Compound	Symmetry	System	Method	Remark	Result
4H-carborundum	-	Sc_Si-Cl_C complex, 4H polytype, charge -1, spin 1/2, on the hexagonal site of C and the quasi-cubic site of Si, about C1 symmetry, nucleus: Cl with 2 Si at 2.14 to 2.38 Å and 1 Sc at 2.33 Å, part of the defect, 2.38 Å from the atom with the most spin	r2SCAN on HSE06 geometries	the isotropic part lacks core polarization; in a test radical the isotropic part was over 25% off the all-electron value	isotropic part of the ³⁵Cl hyperfine interaction 43.0 MHz; anisotropic ³⁵Cl hyperfine parameter b (A∥ = a + 2b) 2.43 MHz
a-In-Ga-O (cation ratio In:Ga = 1:1)	-	Ga atom (neighbours O at 1.85, 1.88, 1.94 and 1.95 Å; H at 1.77 Å; nearest metal Ga at 2.93 Å; 1.77 Å from the defect) at interstitial H (charge -1; as H on metal; nearest metals Ga at 1.8 Å, In at 2.1 Å, In at 2.3 Å, In at 3.0 Å and Ga at 3.3 Å)	LAK ΔSCF on r2SCAN geometries	not checked against measurements; a learned potential made the glass; usually not the lowest form at this charge; without the cell's charged background, about 0.2 eV higher per unit of positive charge	ΔBE(Ga 2p) relative to the Ga mean in the defect-free film -0.47 eV
antipolar orthorhombic (Pbca) HfO2 doped with 6.25 cat.% Ag, charge-compensated by oxygen vacancies on 4.69% of the O sites	-	no applied stress, one SQS realization with cell contents Hf30Ag2O61	HSE06 on r2SCAN+rVV10 geometries	not checked against measurements	ΔE vs. Pca2_1 -8.8 meV per formula unit
wurtzite aluminium nitride	-	Zr_Al-Ti_Al complex, charge +1, spin 1/2, about Cs symmetry, nucleus: Zr with 5 N at 2.03 to 2.87 Å, part of the defect, 3.12 Å from the atom with the most spin	DD-PBE0 on HSE06 geometries	-	net unpaired spin inside the atomic Voronoi polyhedron 0.045 electrons
third intermediate in the aqueous cleavage of the Ti-O bond of TiF3-OSi(OH)3 (a cluster model of a silicate of Ti) by HF2⁻	-	3 further explicit waters, etchant at 1 mol/L, a path on which the metal first binds the new group; at this point: with the bond whole and a new group other than water on the metal	B3LYP-D4/C-PCM	-	Ti–O distance to the leaving group 2.229 Å
an extra In atom in amorphous Ta3N5	-	charge +1, mean over cells' lowest sites	DFT-r2SCAN	this method missed its lab check; a learned potential made the glass; charge or spin leaves the guest in some cells	d_min(In–X), X = any neighbouring atom 2.25 Å
HfO2 on Si(001)	-	O atom (bonded to 4 Hf at 2.16 to 2.22 Å; 4.1 Å from the defect's centre; 3.5 Å into the amorphous HfO2 from the interface) at an O vacancy (charge 0; 1.0 Å into the amorphous HfO2 from the interface) in a stack	HSE06 ΔSCF	atoms' shifts narrowly missed their lab check; one small model of the interface	O 1s core-level shift relative to the same atom in the defect-free structure 0.02 eV
alpha-aluminum(III) oxide	-	Y_Al-Cl_O complex, charge +2, spin 1/2, about C1 symmetry, nucleus: O with 4 Al at 1.87 to 2.01 Å, 2.47 Å from the atom with the most spin	r2SCAN on HSE06 geometries	in a test radical the isotropic part was over 25% off the all-electron value	a_iso(¹⁷O) -17.4 MHz; ¹⁷O anisotropic hfi parameter (A∥ − a)/2 -19.4 MHz
uncovered (111) face of rhodium	-	Cl atom (bonded to W, and to Rh of the surface; one of 2 alike) of intact adsorbed WCl6, at a coverage of 1.01/nm²	r2SCAN ΔSCF on r2SCAN+rVV10 geometries	not checked against measurements; at best metastable, as a reacted form is lower	Cl 2p3/2 BE shift (after adding the work function of the surface without adsorbates, reference: Cl attached to W in WCl6 vapor) -2.06 eV; Cl 2p3/2 BE shift, initial-state part (adsorbate-free surface WF added, reference: Cl bonded to W in gas-phase WCl6) 0.22 eV; electronic relaxation part of the work-function-corrected chlorine 2p3/2 XPS shift vs. Cl attached to W in WCl6 vapour (Φ of the adsorbate-free surface added) -2.28 eV
GeSe (amorphous)	-	reaction Ge-Se + HF → Ge-F + H-Se of one molecule with one Ge-Se bond, one typical bond, r = 2.4 Å, θ(Ge–Se–Ge) = 98°, nearest neighbors of attacked Ge: 4 Se, of leaving Se: 2 Ge	r2SCAN on r2SCAN+rVV10 geometries	barely checked against measurements; a learned potential made the glass; probably about 0.2 eV too low, to judge by coupled cluster on molecules; the highest of 2 saddles	ΔE‡ (relative to the separated gas molecule and glass) 1.26 eV; barrier height from the molecule's lowest-energy configuration adjacent to the bond 1.37 eV
ZB gallium monoarsenide	-	Sb_Ga center, total magnetic moment 1 μB for q = +1 and 0 μB for q = 0	HISS	-	total mass-weighted distortion ΔQ (+1/0) 3.51 amu^½ Å; maximum atomic displacement between charge states +1 and 0 0.16 Å
non-crystalline Si3N4 with areal densities of 4.3 fluorine atoms/nm² and 4.3 NH groups/nm²	-	etch step (*N)2(*NH)SiF + HF(g) + HF(g) → (*N)(*NH)SiF2 + *NH + HF(g) (HF breaking the Si-N back bond (to *N), with a second HF as the proton's relay), cleavage of the 1.80 Å bond of the Si initially coordinated by F at 1.59 Å and N at 1.69, 1.80 and 1.84 Å, cell area 1.16 nm²	HSE06-D3(BJ)//r2SCAN+rVV10	not checked against measurements; its edge-sharing tetrahedra may be unusually reactive; one patch of a glass that a learned potential made; one site of one small amorphous model; the surface is metastable, as it has a lower form	energy of the adsorbed products relative to the separated reactants -0.78 eV
tetragonal ordered Mg0.5Zn0.5Se	P-4m2	Cu_Mg center, chemically ordered alloy	r2SCAN+rVV10 with HSE06 band edges	less sure for a partly filled d or f shell; the host's gap may be too narrow; this method missed its lab check	(+/0) CTL above the VBM 0.37 eV; donor ionization energy (+/0) 2.58 eV; acceptor ionization energy (0/-) 1.21 eV; (0/-) CTL below the CBM 1.73 eV
interstitially incorporated Sn in amorphous Ta3N5	-	for q = +4, averaged over cells with only the lowest-energy site of each counted	DFT-r2SCAN	this method missed its lab check; a learned potential made the glass	d_min(Sn–X), X = any neighbouring atom 2.04 Å
first transition state in the aqueous cleavage of the Si-O bond of Si(CH3)2F-OSiH3 (a cluster model of a low-k organosilicate) by water (helped by H3PO4)	-	3 further explicit waters, etchant at 1 mol/L, associative path; at this point: Si-O forms	B3LYP-D4/C-PCM	-	Si–O distance to the leaving group 1.690 Å; magnitude of the imaginary vibrational frequency 50 cm-1; r(Si–O, forming) 2.294 Å; ∠(forming bond, bond to LG) 84 °
a-Ga-Zn-O (cation ratio Ga:Zn = 2:1)	-	Zn atom (bonded to 4 O; 3.34 Å from the defect) at interstitial H (charge +1; as a hydroxyl; nearest metals Ga at 2.2 Å, Ga at 2.4 Å, Ga at 2.6 Å, Ga at 3.1 Å and Zn at 3.3 Å)	DFT-r2SCAN	such values missed their lab check; a learned potential made the glass	⁶⁷Zn quadrupolar coupling constant C_Q 16.3 MHz; η (EFG) 0.28